Calculated properties

When Ni (Fm-3m) is measured, the saturation moment per atom is 0.6 μB (bulk value). With LAK, we obtain for Ni (space group Fm-3m) a total magnetic moment per atom of 0.78 Bohr magnetons per atom.